DFT results

r2SCAN-D4//rev-vdW-DF2 predicts that solid Pt(C9H5F5NO)2 (C9H5F5NO has SMILES [O-]C(=Cc1ccccn1)C(F)(F)C(F)(F)F) (molecular crystal, space group P21/c, Z = 2 in the primitive cell, hypothetical structure based on the Pd analogue) (remark: the same calculation in rev-vdW-DF2 missed its lab check on differences between like compounds) has a solid-to-gas enthalpy change at 298 K of 148.6 kJ mol⁻¹.

r2SCAN-D4//rev-vdW-DF2 gives the sublimation 1/2 Li2(hmds)2(C4H10O)2(s) → LiC10H28NOSi2(g) (C4H10O has SMILES CCOCC) (molecular crystal, space group P-4n2, 2 formula units per primitive cell) (remark: the same calculation in rev-vdW-DF2 missed its lab check on differences between like compounds) a solid-to-gas enthalpy change at 298 K of 143.1 kJ mol⁻¹.